First-principles data

1. cerium tin oxide (CeSn₃O₈) in Pm3̄m, no. 221: r2SCAN+rVV10 (remark: doubtful: the cell and its end members may not have kept one structure) energy of mixing from CeO2 and SnO2 in the Fm-3m structure 98.81 meV/atom